Simulation summary

Compound & Symmetry & Case & Functional & Remark & Result \\
\hline
homogeneous gas reaction in which RuCl2(CO)3 and AlH3 swap ligands to yield RuHCl(CO)3 and AlH2Cl & - & - & ωB97X-D3(BJ) & - & Ru-Cl distance (reacting bond in the first reactant) 2.31 Å; Ru-Cl Mayer bond order (reacting bond in the first reactant) 0.95; Hirshfeld charge on the Ru in the first reactant 0.39 e; Al-H distance (reacting bond in the second reactant) 1.59 Å; Al-H Mayer bond order (reacting bond in the second reactant) 0.95; Hirshfeld charge on the Al in the second reactant 0.49 e \\
gaseous RuF(CO) & - & name: carbonylfluororuthenium & B2GP-PLYP-D3(BJ)//ωB97X-D3(BJ) & not checked against measurements & vertical electron affinity 2.20 eV; adiabatic electron affinity 2.47 eV; anion vertical detachment energy 2.66 eV \\
transition state of the gas-phase ligand exchange WH2Cp2 + Al(CH3)3 → WH2(CH3)Cp + Al(CH3)2Cp & - & on the singlet potential energy surface & ωB97X-D3(BJ) & - & Al-C distance (forming bond) 2.54 Å; Al-C Mayer bond order (forming bond) 0.28 \\
Si0.5Ge0.5(100)-(2×1), with one H on each dimer atom & - & etch step (*Ge)2(*SiH)GeH + F(g) → (*Ge)2(*SiH)Ge• + HF(g) (F• taking H), 1.22 nm² cell & r²SCAN+rVV10 & this method missed its lab check on barriers; no saddle was found; one random arrangement of the alloy; semilocal DFT tends to lower or remove radicals' barriers & activation barrier (from the start of the path) 0.00 eV; overall barrier (largest rise from any state to a later one, desorption included) 0.25 eV \\
gaseous TaF5 & - & name: tantalum pentafluoride & CCSD(T)//ωB97X-D3(BJ) & not checked against measurements & vertical ionization energy 15.39 eV; adiabatic ionization energy 13.42 eV; vertical electron affinity 0.30 eV; adiabatic electron affinity 1.16 eV; anion vertical detachment energy 2.50 eV \\
Be17Hf2 & R-3m & crystal structure from r2SCAN & r²SCAN + Boltzmann transport with a constant mean free path & this method missed its lab check; the bands' parts of the mean Hall coefficient nearly cancel, so unequal scattering could change even its sign & apparent carrier density from the size of the mean Hall coefficient at 295 K 2.45 ×10²² cm⁻³; Hall mobility at 295 K per nm of mean free path 1.41 cm²/(V s) \\
gas-phase reaction Mo(O)H4 → Mo(O)H3 + H & - & - & a collision-limit estimate on ωB97M(2)//PBE0-D3(BJ) & not checked against measurements; a structure keeps a stray imaginary mode & log10 of an upper bound on the high-pressure rate constant in s⁻¹ (200 °C) -11.5; log10 of an upper bound on the high-pressure rate constant in s⁻¹ (300 °C) -6.4; log10 of an upper bound on the high-pressure rate constant in s⁻¹ (400 °C) -2.9 \\
disilicon dinitride oxide (Si2N2O) & Cmc21 & F_O-V_Si, charge -1, spin 1, about C1 symmetry, nucleus: Si with 1 O at 1.62 Å and 3 N at 1.68 to 1.74 Å, 1.68 Å from the atom with the most spin & PBEsol on HSE06 geometries & the isotropic part lacks core polarization & isotropic ²⁹Si hyperfine coupling a 12.6 MHz; axial ²⁹Si hyperfine coupling b (A∥ = a + 2b) -1.12 MHz \\
amorphous SiO2 with a surface OH density of 4.1 nm⁻² & - & band of the Si-H stretch of SiH2 bonded to two O (2 modes per cell) at the reacting site after the step O-H* + O-SiH3* → (O)2SiH2* + H2 (earlier: SiH3(NiPr2) binds at O-H and loses NiPr2 as HNiPr2), simulation cell of 1.5 nm² & GGA-PBEsol & such values missed their lab check in r2SCAN+rVV10; one small patch, and a learned potential made the glass; the product may have lower forms & harmonic wavenumber (intensity-weighted mean) 2190 cm-1 \\
a-HfO2 (6.7 OH/nm²) & - & reaction O-H* + Ru(tmm)(CO)3 → O-Ru(CO)3(tmm·H)* (Ru(tmm)(CO)3 = tricarbonyl(trimethylenemethane)ruthenium) at a full inhibitor layer of aniline (bound by aniline + OH* → C6H6N* + H2O; 4.2 per nm²), less one molecule per cell,, 10 Pa gas pressure, 1.19 nm² cell & transition-state theory on ωB97M-V//r²SCAN+rVV10 & not checked against measurements; one patch of a glass that a learned potential made; the product can fall back, so it assumes a further step that takes 1 s; with estimated vibrations & log10 of the net rate per site in s⁻¹, ignoring competing reactions (150 °C) -31.2; log10 of the net rate per site in s⁻¹, ignoring competing reactions (250 °C) -25.6; log10 of the net rate per site in s⁻¹, ignoring competing reactions (350 °C) -22.4 \\
germanium (Ge) & - & Re_Ge, N↑ − N↓ equivalent to 1 μB at q = 0 and 0 μB at q = -1 & r²SCAN & one charge would lose its carrier to a band; such values missed their lab check & relaxation energy (charge 0, from the geometry of charge -1) 0.04 eV; Huang Rhys factor (charge 0, from the geometry of charge -1) 1.9; effective phonon energy (charge 0, along the 0/-1 configuration coordinate) 19 meV; relaxation energy (charge -1, from the geometry of charge 0) 0.04 eV; Huang Rhys factor (charge -1, from the geometry of charge 0) 2.0; effective phonon energy (charge -1, along the 0/-1 configuration coordinate) 20 meV \\
transition state of the gas-phase reaction HfCpCl3 + HOSiH2OSiH2OH → Hf(OSiH2OSiH2OH)Cl3 + CpH & - & singlet path, step 2 of 2; path: direct proton transfer from the second OH; second reactant: a molecular model of a pair of neighbouring silanols; surface modeled: silica & ωB97X-D3(BJ) & - & Hf-C distance (bond that the reaction breaks) 2.83 Å; Hf-C Mayer bond order (bond that the reaction breaks) 0.39; H-O distance (shorter bond that the reaction breaks) 1.23 Å; H-O Mayer bond order (shorter bond that the reaction breaks) 0.42; H-O distance (longer bond that the reaction breaks) 2.66 Å; H-O Mayer bond order (longer bond that the reaction breaks) 0.00 \\
two H at a single O vacancy site in amorphous In Ga Zn oxide with In, Ga and Zn in the atomic ratio 2:1:1 & - & site-averaged & HSE06 + transition-state theory with r²SCAN prefactors & a learned potential made the glass; not checked against measurements; a larger cell would probably lower r2SCAN's barrier at some sites & log10 of the lowest-barrier hop's rate per second (charge 0, from two H on metals to H2, at 100 °C) -4.3; log10 of the lowest-barrier hop's rate per second (charge 0, from two H on metals to H2, at 250 °C) 0.8; log10 of the lowest-barrier hop's rate per second (charge 0, from two H on metals to H2, at 400 °C) 3.7 \\
Hf/N-terminated HfN(100) with adsorbed NH2 & - & - & RPBE//rev-vdW-DF2 & the same calculation in rev-vdW-DF2 missed its lab check; the program warned about an electronic state & formation energy (against NH3(g) and H2(g)) -0.69 eV \\
B-substituted Al0.67Sc0.33N in the zinc blende structure, with a B cation site fraction of 8.33% & - & 0 GPa, Al28Sc16B4N48 quasirandom supercell, single configuration & r²SCAN+rVV10 & - & volume per cation site 22.64 Å³ \\
bixbyite In2O3 & Ia-3 & interstitial O, charge -1, spin 1/2, about C1 symmetry, nucleus: In with 7 O at 2.14 to 2.38 Å, 2.38 Å from the atom with the most spin & PBEsol on HSE06 geometries & this charge is never the stable one; the isotropic part lacks core polarization & isotropic ¹¹⁵In hyperfine coupling a -107 MHz; axial ¹¹⁵In hyperfine coupling b (A∥ = a + 2b) 4.12 MHz \\